According to PET-OMat-S (machine-learned potential), intermetallic Co4NiPd3 (P-6m2) has a bulk modulus of 174 GPa.